Q: What does HSE give for substitutional Al on the Hf site (AlHf) in baddeleyite-type HfO2 (net charge +1 e) (remark: rough, as a distortion around the defect is nearly unstable)?
A: The radial force constant of the shortest Al–O pair is 10.4 eV/Å², the radial Al–O force constant kr (2nd closest neighbouring O atom) is 6.5 eV/Å², the Al–O stretching force constant for the 3rd nearest O atom is 6.8 eV/Å², the bond-stretching force constant k between Al and its 4th closest O atom is 3.1 eV/Å², the bond-stretching force constant k between Al and its 5th closest O atom is 0.0 eV/Å² and the bond-stretching force constant k between Al and its 6th closest O atom is -3.6 eV/Å².